the reaction Al(N(CH3)2)3Cl* → Al(N(CH3)2)3* + Cl* on Al/Ni-terminated NiAl(110) by harmonic transition-state theory on r2SCAN+rVV10//rev-vdW-DF2 (remark: the same calculation in rev-vdW-DF2 missed its lab check on barriers) => log10 k_fwd (s⁻¹) at 200 °C 7.2, log10 k_fwd (s⁻¹) at 300 °C 8.4, log10 k_fwd (s⁻¹) at 400 °C 9.3, 300 °C reverse rate constant per site at unit coverages, log10(k/s⁻¹) 3.9
reaction Mo((CH3)3CN)2(N(CH3)2)2* → Mo(CH3C(CH2)(CH3)N)((CH3)3CN)(N(CH3)2)2* + H* on Mo(110) precovered with 11.4 Si per nm², 1.75 nm² cell by harmonic transition-state theory on r2SCAN+rVV10//rev-vdW-DF2 (remark: the same calculation in rev-vdW-DF2 missed its lab check on clean surfaces' barriers; the surface itself rearranges; may be too fast, as any rise to the separated fragments isn't counted) => log10 k_fwd (s⁻¹) at 200 °C -0.9, log10 k_fwd (s⁻¹) at 300 °C 1.5, log10 k_fwd (s⁻¹) at 400 °C 3.2